Simulation summary

| Formula | Symmetry | Method | Result |
|---|---|---|---|
| Ca2O8Ti3 | C2/m | an optimally tuned hybrid (PBE-based) | theoretical band gap indirectness (E_dir − E_g) from the optimally tuned hybrid 0.21 eV; tuned fraction of short-range exact exchange 23.5 %; spread of the WF selected for tuning 1.12 Å² |
| BiCaLaO6Sr | P2_1 | an optimally tuned hybrid (PBE-based, with a spin-orbit correction) | theoretical band gap indirectness (E_dir − E_g) from the optimally tuned hybrid 0.18 eV |
| CaF6Mg2 | C2/m | an optimally tuned hybrid (PBE-based) | theoretical band gap indirectness (E_dir − E_g) from the optimally tuned hybrid 0.01 eV; tuned fraction of short-range exact exchange 47.5 %; spread of the WF selected for tuning 0.59 Å² |
| AgPS | Pnma | an optimally tuned hybrid (PBE-based, with a spin-orbit correction) | theoretical band gap indirectness (E_dir − E_g) from the optimally tuned hybrid 0.21 eV |
| CaMg2P2 | P-3m1 | an optimally tuned hybrid (PBE-based) | theoretical band gap indirectness (E_dir − E_g) from the optimally tuned hybrid 1.13 eV; tuned fraction of short-range exact exchange 26.6 %; spread of the WF selected for tuning 3.03 Å² |
| C2K2Pd | P-3m1 | an optimally tuned hybrid (PBE-based, with a spin-orbit correction) | theoretical band gap indirectness (E_dir − E_g) from the optimally tuned hybrid 0.03 eV |
| orthorhombic perovskite O3SnSr | Pnma | an optimally tuned hybrid (PBE-based, with a spin-orbit correction) | theoretical band gap indirectness (E_dir − E_g) from the optimally tuned hybrid 0.04 eV |
| O8TiZr3 | I-42m | an optimally tuned hybrid (PBE-based, with a spin-orbit correction) | theoretical band gap indirectness (E_dir − E_g) from the optimally tuned hybrid 0.09 eV |
| chalcopyrite AgGaS2 | I-42d | an optimally tuned hybrid (PBE-based, with a spin-orbit correction) | theoretical band gap indirectness (E_dir − E_g) from the optimally tuned hybrid 0.00 eV |
| Ge2Mg6Si | Immm | an optimally tuned hybrid (PBE-based, with a spin-orbit correction) | theoretical band gap indirectness (E_dir − E_g) from the optimally tuned hybrid 0.31 eV |
| AgGaMgSe3 | Cm | an optimally tuned hybrid (PBE-based, with a spin-orbit correction) | theoretical band gap indirectness (E_dir − E_g) from the optimally tuned hybrid 0.04 eV |
| AgGaS3Zn | Cm | an optimally tuned hybrid (PBE-based, with a spin-orbit correction) | theoretical band gap indirectness (E_dir − E_g) from the optimally tuned hybrid 0.04 eV |
| RuSi2 | Cmce | an optimally tuned hybrid (PBE-based, with a spin-orbit correction) | theoretical band gap indirectness (E_dir − E_g) from the optimally tuned hybrid 0.02 eV |
| alpha-Bi2O2(SeO3) | Aem2 | an optimally tuned hybrid (PBE-based, with a spin-orbit correction) | theoretical band gap indirectness (E_dir − E_g) from the optimally tuned hybrid 0.09 eV |
| Ca2CuP3Zn2 | P6_3/mmc | an optimally tuned hybrid (PBE-based, with a spin-orbit correction) | theoretical band gap indirectness (E_dir − E_g) from the optimally tuned hybrid 0.38 eV |
| HgMg3Te4 | P-43m | an optimally tuned hybrid (PBE-based, with a spin-orbit correction) | theoretical band gap indirectness (E_dir − E_g) from the optimally tuned hybrid 0.00 eV |